| Crystal | Space group | Case | Theory | Remark | ⁹¹Zr Fermi contact term A$_{iso}$ [MHz] |
|---|---|---|---|---|---|
| monoclinic ZrO2 | P21/c | Ti on Zr's site, charge +1, spin 1/2, about C1 symmetry, nucleus: Zr with 7 O at 2.04 to 2.26 Å, 2.26 Å from the atom with the most spin | r²SCAN on HSE06 geometries | hardly checked against measurements for such a metal; a lower, rearranged state exists; the isotropic part is numerically unsure by about 3 MHz; the isotropic part lacks core polarization; in a test radical the isotropic part was over 25% off the all-electron value | 7.75 |
| monoclinic ordered Hf$_{0.5}$Zr$_{0.5}$O$_{2}$ | #7 | $\mathrm{V_{Zr}}$, polar orthorhombic phase, Hf and Zr in alternate (001) planes, charge -3, spin 1/2, about C1 symmetry, nucleus: Zr with 7 O at 2.03 to 2.28 Å, 3.2 Å from the atom with the most spin | HSE06 | this charge is never the stable one; the isotropic part is numerically unsure by about 3 MHz; the isotropic part lacks core polarization | 1.82 |